Simulation summary

Interstitial Fe in α-quartz SiO2 (P3221) (charge +2, spin 2, about C1 symmetry, nucleus: O with 2 Si at 1.66 to 1.67 Å and 1 Fe at 2.25 Å, 2.25 Å from the atom with the most spin) was studied in r2SCAN on HSE06 geometries (remark: the sign means little, as η is near 1), where its ¹⁷O quadrupole coupling constant equals -4.35 MHz.
Within r2SCAN on HSE06 geometries, the V_Al–V_O center in theta-aluminium oxide (charge 0, spin 1/2, on the Al site with 4 O at a mean 1.77 Å and the O site with 3 Al at a mean 1.83 Å, about Cs symmetry, nucleus: O with 2 Al at 1.89 Å, with the most spin) is found to have a ¹⁷O quadrupole coupling constant of -14.5 MHz and a site spin magnetisation (Voronoi-cell integration) of 0.851 electrons.
Within r2SCAN on HSE06 geometries, Feᵢ in monoclinic hafnium dioxide (P2₁/c, monoclinic) (charge +1, spin 3/2, about Ci symmetry, nucleus: O with 1 Fe at 2.01 Å and 3 Hf at 2.09 to 2.18 Å, 2.01 Å from the atom with the most spin, mean of 2 alike) (remark: the sign means little, as η is near 1) is found to have a ¹⁷O quadrupole coupling constant of -1.42 MHz.
Within r2SCAN on HSE06 geometries, interstitial O in β-Ga2O3 (C2/m) (charge +1, spin 1/2, about C1 symmetry, nucleus: O with 1 O at 1.31 Å and 1 Ga at 2.00 Å, part of the defect and with the most spin) is found to have a ¹⁷O quadrupole coupling constant of 14.2 MHz and a site spin magnetisation (Voronoi-cell integration) of 0.479 electrons.
Within DD-PBE0 on HSE06 geometries, V_Zn in IGZO (P2/m, monoclinic) (Ga and Zn ordered in rows, charge -1, spin 1/2, about Cs symmetry, nucleus: O with 1 Zn at 2.02 Å and 3 In at 2.15 to 2.19 Å, 2.71 Å from the atom with the most spin) (remark: this charge is never the stable one; the sign means little, as η is near 1) is found to have a ¹⁷O quadrupole coupling constant of 1.08 MHz.
Within r2SCAN on HSE06 geometries, Ag_Zn in B4 zinc(II) oxide (charge 0, spin 1/2, about C3v symmetry, nucleus: O with 3 Zn at 2.00 Å and 1 Ag at 2.08 Å, 2.08 Å from the atom with the most spin) is found to have a ¹⁷O quadrupole coupling constant of -4.43 MHz and a site spin magnetisation (Voronoi-cell integration) of 0.271 electrons.